Computed values

otherwise H-terminated Si(110), band of the rock of SiH3 bonded to Si (mixed with the motion of the slab's own bonds; 2 modes per cell) at the reacting site after the step SiH3Cl(g) → SiH3* + Cl* (at two bonded surface atoms (bare Si and bare Si)), 1.3 nm² surface cell by r2SCAN+rVV10 (remark: the product may have lower forms) → intensity-weighted harmonic frequency ΣI_iω_i/ΣI_i 534 cm-1
La2O3(0001) (hexagonal, hydroxylated, 10.0 OH/nm²), band of the bend of OH bonded to two La (mixed with the bend of OH bonded to three La; the lower in wavenumber of 2 such; one mode per cell), 1.2 nm² surface cell by PBEsol (remark: such values missed their lab check in r2SCAN+rVV10; one of several forms of this termination) → harmonic vibrational frequency 477 cm-1
α-cristobalite SiO2(101) with a single-silanol density of 4.9 nm⁻², band of the bend of CH bonded to two C and Hf (mixed with the C-C stretch of CH bonded to two C and Hf; the 4th highest in wavenumber of 6 such; 2 modes per cell) at the reacting site after the step O-Hf(C5H5)(NMe2)2* → O-HfH(C5H5)(NMe2)* + MeN=CH2 (earlier: HfCp(NMe2)3 binds at O-H and loses NMe2 as HNMe2), 1.6 nm² surface cell by rev-vdW-DF2 (remark: such values missed their lab check in r2SCAN+rVV10; the product may have lower forms) → intensity-weighted harmonic frequency ΣI_iω_i/ΣI_i 1002 cm-1
HfSiO4 (I41/amd, tetragonal), oxygen-site nitrogen complexed with silicon-site phosphorus, charge -2, Cs symmetry, local vibrational mode: the 2nd highest of 3, in a phonon gap by RPBE at r2SCAN's lattice (remark: its lab check passed, but had no case like this) → harmonic frequency 772 cm-1
alpha-Al2O3 (R-3c), Ga on Al's site next to interstitial O, charge 0, C1 symmetry, local vibrational mode: the only one, mainly a stretch of O-O by RPBE at r2SCAN's lattice (remark: its lab check passed, but had no case like this) → harmonic frequency 979 cm-1
HfO2 (Pca21, orthorhombic), interstitial hydrogen, charge -1, C1 symmetry, local vibrational mode: the 2nd highest of 3 by PBEsol at r2SCAN's lattice → ω_harm (96-site cell, 1 k-point) 1313 cm-1
bare AlN(10-10), band of the antisymmetric deformation of CH3 bonded to N (mixed with the umbrella of CH3 bonded to N; the lower in wavenumber of 2 such; 2 modes per cell) at the reacting site after the step SiMe3(NMe2) → SiMe3* + NMe2*, 0.9 nm² surface cell by r2SCAN+rVV10 (remark: the product may have lower forms) → intensity-weighted harmonic frequency ΣI_iω_i/ΣI_i 1427 cm-1, vibrational wavenumber in the harmonic approximation with hydrogen exchanged for deuterium 1035 cm-1
gaseous SnH3⁻, singlet, anion of: tin trihydride by ωB97X-D3(BJ) → vibrational wavenumber in the harmonic approximation (mode 1 out of 6, lowest first) 746 cm-1, vibrational wavenumber in the harmonic approximation (mode 2 out of 6, lowest first) 767 cm-1, vibrational wavenumber in the harmonic approximation (mode 3 out of 6, lowest first) 767 cm-1, vibrational wavenumber in the harmonic approximation (mode 4 out of 6, lowest first) 1601 cm-1, vibrational wavenumber in the harmonic approximation (mode 5 out of 6, lowest first) 1601 cm-1, vibrational wavenumber in the harmonic approximation (mode 6 out of 6, lowest first) 1613 cm-1
α-GaN, gallium-site indium complexed with interstitial hydrogen, charge -1, Cs symmetry, local vibrational mode: the 2nd highest of 3 by RPBE at r2SCAN's lattice → ω_harm (72-site cell, 1 k-point) 1353 cm-1
Si0.5Ge0.5(100)-(2×1), with one H on each dimer atom, band of the Mo-Cl stretch of Cl bonded to Mo (mixed with the skeletal bend at Mo bonded to Cl, two O and Si; one mode per cell) at the reacting site after the step Si-H* + MoO2Cl2 → Si-MoO2Cl* + HCl, 1.2 nm² cell by r2SCAN+rVV10 (remark: one random arrangement of the alloy; the product may have lower forms) → harmonic vibrational frequency 429 cm-1, vibrational wavenumber in the harmonic approximation with hydrogen exchanged for deuterium 429 cm-1
Ge(100)-(2×1) surface made up of H–Ge–Ge–OH dimers with all OH groups on one side of the row, band of the antisymmetric deformation of CH3 bonded to Si (6 modes per cell) at the reacting site after the step O-H* + SiMe3(NMe2) → O-SiMe3* + HNMe2, 1.3 nm² surface cell by rev-vdW-DF2 (remark: the product may have lower forms) → intensity-weighted harmonic frequency ΣI_iω_i/ΣI_i 1400 cm-1
bare (0001)-oriented β-Si3N4 surface, band of the rock of CH3 bonded to C (mixed with the C-C stretch of CH3 bonded to C; the 3rd highest in wavenumber of 4 such; 5 modes per cell) at the reacting site after the step Hf(NEtMe)4 → Hf(NEtMe)3* + NEtMe*, 1.5 nm² surface cell by rev-vdW-DF2 (remark: such values missed their lab check in r2SCAN+rVV10; the product may have lower forms) → intensity-weighted harmonic frequency ΣI_iω_i/ΣI_i 1008 cm-1
ZrHfO4 (Pc, monoclinic), oxygen-site carbon, polar orthorhombic phase, Hf and Zr in alternate (001) planes, charge -2, at a 4-fold site of O, C1 symmetry, local vibrational mode: the only one by PBEsol at r2SCAN's lattice (remark: its lab check passed, but had no case like this) → harmonic frequency 823 cm-1
baddeleyite (ZrO2), oxygen-site nitrogen complexed with interstitial hydrogen, charge +2, at a 3-fold site of O, C1 symmetry, local vibrational mode: the 3rd highest of 3, mainly a stretch of O-N by r²SCAN (remark: its lab check passed, but had no case like this) → harmonic frequency 888 cm-1, harmonic vibrational frequency of the deuterated defect (H → D) 883 cm-1, localised-mode wavenumber in the harmonic approximation for ¹⁵N rather than ¹⁴N on the defect's N site 873 cm-1, harmonic wavenumber after ¹⁶O → ¹⁸O isotopic substitution of one oxygen atom 1.48 Å from the defect's nitrogen 867 cm-1
gaseous RuFCl⁺, quartet, cation of: chlorofluororuthenium by ωB97X-D3(BJ) → vibrational wavenumber in the harmonic approximation (mode 1 out of 3, lowest first) 132 cm-1, vibrational wavenumber in the harmonic approximation (mode 2 out of 3, lowest first) 488 cm-1, vibrational wavenumber in the harmonic approximation (mode 3 out of 3, lowest first) 754 cm-1
gaseous Ni(CO), name: carbonylnickel by ωB97X-D3(BJ) → vibrational wavenumber in the harmonic approximation (mode 1 out of 4, lowest first) 354 cm-1, vibrational wavenumber in the harmonic approximation (mode 2 out of 4, lowest first) 355 cm-1, vibrational wavenumber in the harmonic approximation (mode 3 out of 4, lowest first) 586 cm-1, vibrational wavenumber in the harmonic approximation (mode 4 out of 4, lowest first) 2127 cm-1